Computed values

| formula | symmetry | theory | result |
|---|---|---|---|
| MnPt2Te6 | C2/m | r2SCAN+rVV10 | Mn-3d N(E_F) per eV per Mn atom 0.23; Pt-5d N(E_F) per eV per Pt atom 0.10; Te-5s N(E_F) per eV per Te atom 0.007; Te-5p N(E_F) per eV per Te atom 0.32 |
| Pd6Te | R-3m | r²SCAN | Pd-4d N(E_F) per eV per Pd atom 0.61; Te-5s N(E_F) per eV per Te atom 0.086; Te-5p N(E_F) per eV per Te atom 0.49 |